Simulation summary

Compound  System  Functional  Remark  log₁₀ of the reaction probability per gas-surface collision at 300 °C, without blocking by the layer
N₂H₄(ads) → NH₂NH(ads) + H(ads) on Mo(110) at a PhEt precoverage of 1.1 nm⁻²  1.75 nm² cell, PhEt: ethylbenzene  harmonic transition-state theory on r2SCAN+rVV10//rev-vdW-DF2  the same calculation in rev-vdW-DF2 missed its lab check on clean surfaces' barriers; any barrier to entering the layer is left out  0.0
reaction Ru(C6H6)(chd)* → Ru(cyclo[CH2CHCHCHCHCH])(C6H6)* + H* on Ru(0001) precovered with 3.8 NH per nm²  1.59 nm² cell, chd: 1,3-cyclohexadiene  harmonic transition-state theory on rev-vdW-DF2  this method missed its lab check on clean surfaces' barriers; any barrier to entering the layer is left out; may be too fast, as any rise to the separated fragments isn't counted  -4.4
the reaction NH3* → NH2* + H* on Rh(111) precovered with 1.9 acac per nm²  1.57 nm² cell, acac: acetylacetonate  harmonic transition-state theory on r2SCAN+rVV10//rev-vdW-DF2  the same calculation in rev-vdW-DF2 missed its lab check on clean surfaces' barriers; any barrier to entering the layer is left out; the slab's lower magnetic state isn't used  -3.2